DFT results

DFT (r2SCAN) predicts that Co5Ga (space group Cmmm) has a local magnetic moment on Ga of -0.04 Bohr magnetons. r2SCAN+U predicts that SrFePuO6 (space group P-31c) has a local magnetic moment on Fe of 3.96 Bohr magnetons, a local magnetic moment on Pu of 1.21 Bohr magnetons and a local magnetic moment on O of 0.05 Bohr magnetons. r2SCAN+U gives Cs2TlNpCl6 (space group Pmmn) a local magnetic moment on Np of 3.68 Bohr magnetons. DFT (r2SCAN) predicts that MnFe2Pd9 (space group P4/mmm) has a local magnetic moment on Mn of 4.14 Bohr magnetons and a local magnetic moment on Fe of 3.55 Bohr magnetons. r2SCAN+U gives WMoF6 (space group R-3) a local magnetic moment on W of 1.51 Bohr magnetons and a local magnetic moment on Mo of -1.74 Bohr magnetons. DFT (r2SCAN) gives Ni6In2C (space group P4/mmm) a local magnetic moment on C of 0.03 Bohr magnetons. r2SCAN+U gives CoV2O6·4H2O (space group C2/c) a local magnetic moment on Co of 2.60 Bohr magnetons and a local magnetic moment on V of 0.03 Bohr magnetons. r2SCAN+U predicts that Ba4FePu3O12 (space group P-1) has a local magnetic moment on Fe of 4.01 Bohr magnetons.